compound  space group  case  functional  remark  result
Cs2NiTeO6  P-3m1  -  HSE  -  V/N 18.6 A^3/atom
GaY3O6  Cmc2_1  -1% biaxial strain parallel to (001)  r²SCAN  -  ΔE vs. the undeformed cell 2.674 meV atom⁻¹; average in-plane stress (tensile positive) -2.985 GPa
Hf3Pb2CaO9  Cmmm  4.5 GPa  HSE  -  calculated band gap 4.26 eV
Fe7Sn7F34  C2/m  -  r²SCAN  not the ground state  largest local magnetic moment (spin contribution) 4.091 μB
Bi2Au8Sb  C2/m  -  MS1  doubtful: it includes the strain energy of another functional's geometry  formation energy from the elements 0.03 eV/atom
CaVNO2  I4/mcm  -  PET-OMat-S (machine-learned potential)  without LO-TO splitting  highest optical phonon frequency at Γ 834 cm-1
Pt3S2Se2Te2  P3m1  -1.5% uniaxial strain along [11-20]  LAK  -  calculated band gap 0.00 eV
Mg2Zn3Te5  Imm2  -  r²SCAN  -  formation energy from the elements -0.75 eV/atom
Y2Mg2O5  P6_3/mmc  using the Mg2Sc2O5 cell parameters  GGA-PBEsol  -  bulk modulus K 217 GPa
Hf2Al2BaO8  P-3  -  SevenNet-l3i5 (machine-learned potential)  -  C44 20.42 GPa; ν_VRH 0.327; longitudinal wave velocity of the polycrystalline aggregate 4.479 km/s; S-wave velocity of the polycrystalline material 2.272 km/s; Debye temperature from elastic wave velocities 288.5 K
MoTiNbS6  P3m1  -  PET-OMat-S (machine-learned potential)  doubtful: it includes the strain energy of another functional's geometry  formation energy from the elements -0.99 eV/atom
InK3H2F4  C2/m  -  PET-MAD-S 1.6 (machine-learned potential)  -  lowest q = 0 optical phonon frequency ν_opt (minus sign if imaginary) 71.99 cm-1
Ni7V2  C2/m  -  r²SCAN  -  reflectance at 589 nm 67.56 %; index of refraction at 589 nm 3.304; extinction coefficient k at 589 nm 4.713; index of refraction at 193 nm 1.134; extinction coefficient k at 193 nm 1.882
MgHg2Zn3Te6  Pmm2  at 3 GPa  GGA-PBEsol  -  V/N 29.1 A^3/atom
Au3NbSeTe3  R3m  -  GGA-PBEsol  -  calculated band gap 0.82 eV
TaRuCu4  F-43m  -  HSE  -  lowest q = 0 optical phonon frequency ν_opt (minus sign if imaginary) 104.0 cm-1
W3Ta2C2N3  Amm2  -3% biaxial strain parallel to (010)  r²SCAN  -  maximum first-shell bond length around nitrogen 2.193 Å; strain along the (010) plane normal 1.786 %
C20H8Se2  P2_1/c  -  SevenNet-0+D3(BJ) (machine-learned potential)  doubtful: it relaxed to a cell whose proportions differ from the given one's by over 8%  formation energy from the elements 0.03 eV/atom
Ta7Mo  P4/mmm  -  PBEsol+DMFT  -  largest persistent d-electron local moment in the paramagnet 0.054 μB; largest instantaneous d-shell magnetic moment 1.742 μB; m*/m_band 1.012
AlIn3ScN5  Imm2  +3% biaxial strain parallel to (001)  GAM  -  ΔE vs. the undeformed cell 11.17 meV atom⁻¹; average in-plane stress (tensile positive) 3.971 GPa
Pt2W2NbTa3  Pmm2  -  r²SCAN  -  electronic DOS in a window of about ±0.2 eV centered on the Fermi energy 0.740 states/eV per atom
Ta4Te7S  Pm  +4.5% biaxial strain parallel to (001)  optB88-vdW  -  electronic DOS in a window of about ±0.4 eV centered on the Fermi energy 0.585 states/eV per atom
ZnPd2PtSc4  R-3m  -  MACE-MPA-0 (machine-learned potential)  without LO-TO splitting  highest optical phonon frequency at Γ 198 cm-1
Bi5GeS5  C2/m  -  PET-OMat-S (machine-learned potential)  -  V/N 27.5 A^3/atom
Pb2H2Cl4  P2_1/c  -  DFT-LDA  -  electron band mass 0.77 m_e
Al5Mo  R-3c  -  GGA-PBEsol  -  formation energy from the elements -0.24 eV/atom
InGeS3  C2/m  at 1.5 GPa  mBJ  -  electron band mass 0.37 m_e
Ag2LiSbSe4  P-42m  -  AM05  -  electron band mass 0.74 m_e
W3Cu  Immm  using the TiW3 cell parameters  MS0  -  electronic DOS in a window of about ±0.2 eV centered on the Fermi energy 0.739 states/eV per atom; average electron speed at the Fermi level 3.719 10⁵ m/s
AlIrTiCa  P4/nmm  -  r²SCAN  doubtful: the average over energy may be far from the value at the Fermi level itself, and can even change the other way  electronic DOS in a window of about ±0.2 eV centered on the Fermi energy 0.198 states/eV per atom
Ni12AlP3  P4/mmm  -1.6% biaxial strain in the (100) plane  HSE  -  calculated band gap 0.00 eV
AlAgP2SeS5  P1  -  rev-vdW-DF2  -  calculated band gap 1.58 eV